Mg2ZrCrN4 (P2/m, monoclinic)
functional: GGA-PBEsol
DOS near E_F (about ±0.2 eV): 0.314 states/eV per atom
spin polarization near E_F: 99.64 %
maximum local spin moment: 1.959 μB

TiFeNi2 (I4/mmm, tetragonal)
functional: GGA-PBEsol
V/N: 11.5 Å³/atom

Tl4CdHgSi2S8 (P-42m, tetragonal)
functional: MVS
electron effective mass m*: 0.39 m0

La2FeScSe6 (Fm-3m, cubic), under 1 GPa pressure
functional: r²SCAN
magnetic moment per atom: 0.10 Bohr magnetons per atom

Zr3Pt2NiSi3 (P3m1, trigonal)
functional: HSE
calculated band gap E_g: 1.29 eV

Fe2CrCSn (P4/mmm, tetragonal), +1% biaxial strain parallel to (001)
functional: r²SCAN
DOS near E_F (about ±0.2 eV): 0.677 states/eV per atom
spin polarization near E_F: -22.50 %
maximum local spin moment: 2.256 μB

LaPtPd2Ga2 (Cmmm), -1.2% biaxial strain in the (010) plane
functional: r²SCAN
d_max from Ga to its first coordination shell: 2.571 Å
strain perpendicular to the (010) plane: 0.995 %

ScHfAu4Si2 (Amm2), -1.6% biaxial strain in the (001) plane
functional: optB88-vdW
DOS near E_F (about ±0.2 eV): 0.282 states/eV per atom